First-principles data

Calculations on C3H10Cl2N2 (P21/c) with r²SCAN+rVV10 yield an electrons per atom (filled shells, C 2p) of 3.0, a band centre from the valence band top (filled shells, C 2p) of -5.23 eV, an electrons per atom (filled shells, H 1s) of 0.6, a band centre from the valence band top (filled shells, H 1s) of -5.47 eV, an electrons per atom (filled shells, N 2p) of 3.0 and a band centre from the valence band top (filled shells, N 2p) of -5.11 eV. Calculations on La₂Pd₈Sb (#38) with DFT-r2SCAN yield an electrons per atom (filled shells, La 5d) of 1.8, a band centre from the Fermi level (filled shells, La 5d) of -2.72 eV, an electrons per atom (filled shells, La 4f) of 0.2, a band centre from the Fermi level (filled shells, La 4f) of -2.11 eV, an electrons per atom (filled shells, Pd 4d) of 9.3 and a band centre from the Fermi level (filled shells, Pd 4d) of -2.84 eV. With DFT-r2SCAN, we obtain for La₃MgCo₈ (#156) an electrons per atom (filled shells, La 5d) of 2.8, a band centre from the Fermi level (filled shells, La 5d) of -2.50 eV, an electrons per atom (filled shells, La 4f) of 0.3, a band centre from the Fermi level (filled shells, La 4f) of -1.64 eV, an electrons per atom (filled shells, Co 3d) of 7.8 and a band centre from the Fermi level (filled shells, Co 3d) of -2.32 eV. Calculations on ScNi4Au (F-43m) with DFT-r2SCAN yield an electrons per atom (filled shells, Sc 3d) of 2.0, a band centre from the Fermi level (filled shells, Sc 3d) of -2.39 eV, an electrons per atom (filled shells, Ni 3d) of 8.9, a band centre from the Fermi level (filled shells, Ni 3d) of -1.73 eV, an electrons per atom (filled shells, Au 5d) of 9.6 and a band centre from the Fermi level (filled shells, Au 5d) of -4.84 eV.